| formula | system | theory | remark | solute segregation energy from its most stable site in bulk W to the most favourable segregation site (negative for exothermic segregation) [eV] |
|---|---|---|---|---|
| Ni at the Σ9 (114)[1-10] symmetric tilt grain boundary in bcc W | 1.17 solute atoms per nm² | DFT (PBEsol) | the same calculation in r2SCAN missed its lab check | -1.62 |